Computed values

We ran HSE06 + SOC on hole carriers in pyrochlore lutetium stannate and found that its Seebeck coefficient S at T = 300 K and doping concentration 1e+18 cm⁻³ is 677 μV K⁻¹, its Seebeck coefficient S at T = 300 K and doping concentration 1e+19 cm⁻³ is 480 μV K⁻¹, its Seebeck coefficient S at T = 300 K and doping concentration 1e+20 cm⁻³ is 288 μV K⁻¹ and its Seebeck coefficient S at T = 300 K and doping concentration 1e+21 cm⁻³ is 116 μV K⁻¹.
We ran r²SCAN on Hf4AuC2 [Cmcm] and found that its principal component of the electric field gradient at the gold site is 30.0 ×10²¹ V/m², its EFG asymmetry parameter η at the Au site is 0.71, its magnitude of CQ(Au) is 397 MHz and its highest ν_NQR(Au) is 214 MHz.
We ran HSE06 + SOC on hole carriers in trigonal WMo2Te6 [P3m1] and found that its maximum power factor divided by relaxation time at 300 K is 3.4 ×10¹⁰ W/(m K² s), its maximum power factor divided by relaxation time at 600 K is 11 ×10¹⁰ W/(m K² s) and its maximum power factor divided by relaxation time at 900 K is 20 ×10¹⁰ W/(m K² s).
When NiIrCl6 [P-31c] is calculated with r2SCAN+U+rVV10, the bandgap calculated with spin–orbit coupling (SOC) is 0.23 eV.
When rhombohedral Zn2GaCr3Se8 [R-3m] is calculated with r2SCAN + SOC, the MAE per unit volume is -0.097 MJ/m³ and the anisotropy energy E_ani is -0.060 meV per magnetic atom.
When Co5Pt2 [C2/m] is calculated with r²SCAN, the principal component of the electric field gradient at the platinum site is 3.26 ×10²¹ V/m² and the EFG asymmetry parameter η at the Pt site is 0.87.
When trigonal CeMoF6 [P312] is calculated with HSE, the theoretical bandgap is 4.5 eV.
We ran r²SCAN on trigonal Zr2IrZn6 [P-3m1] and found that its principal component of the electric field gradient at the iridium site is 3.31 ×10²¹ V/m² and its EFG asymmetry parameter η at the Ir site is 0.00.